First-principles data

Ge$_3$S$_4$Se$_2$ [No. 12] by rev-vdW-DF2 -> formation energy -0.25 eV per atom
Hg2SeTe [Pmn21] by PBEsol -> formation energy -0.17 eV per atom
CdZnHg2Se3Te [Cm] by HSE06 -> formation energy -0.50 eV per atom
AsF$_6$K$_2$Tl [No. 146] by PBEsol -> formation energy -2.30 eV per atom